First-principles data

Sb$_2$Te$_3$, tellurium recoil atom, tetradymite structure, bonded to 3 Sb, 140-atom cell at 0 K, at r2SCAN+rVV10's lattice, kicked along [0.93 -1 0.07 -0.01], 36° from pointing at a bonded neighbour, on a line that passes 1.8 Å from the Sb atom 2.4 Å ahead, one trajectory after a recoil of 8.29 eV by r2SCAN molecular dynamics => kinetic energy of the struck atom (at 81.26 fs) 2.51 eV, kinetic energy of the struck atom (at 118.36 fs) 1.71 eV, kinetic energy of the struck atom (at 177.77 fs) 0.24 eV, kinetic energy of the struck atom (at 267.77 fs) 0.05 eV, kinetic energy of the struck atom (at 395.27 fs) 0.54 eV, kinetic energy of the struck atom (at 590.27 fs) 0.19 eV
GaN (P6$_3$mc), gallium recoil atom, wurtzite structure, bonded to 4 N, 192-atom cell at 0 K, kicked about 3° off [10-10], 59° from pointing at a bonded neighbour, on a line that passes 0.6 Å from the N atom 3.7 Å ahead, one trajectory after a recoil of 51.4 eV by r2SCAN molecular dynamics => kinetic energy of the struck atom (at 651.57 fs) 0.13 eV
WSe$_2$, selenium recoil atom, 2H polytype, bonded to 3 W, 150-atom cell at 0 K, at r2SCAN+rVV10's lattice, kicked along [-0.18 -0.82 1 0.12], 50° from pointing at a bonded neighbour, on a line that passes 0.8 Å from the W atom 4.1 Å ahead, one trajectory after a recoil of 51.4 eV by r2SCAN molecular dynamics => kinetic energy of the struck atom (at 6.07 fs) 48.48 eV, kinetic energy of the struck atom (at 8.15 fs) 46.30 eV, kinetic energy of the struck atom (at 12.47 fs) 41.33 eV, kinetic energy of the struck atom (at 18.24 fs) 34.75 eV, kinetic energy of the struck atom (at 27.93 fs) 14.97 eV, kinetic energy of the struck atom (at 41.49 fs) 6.80 eV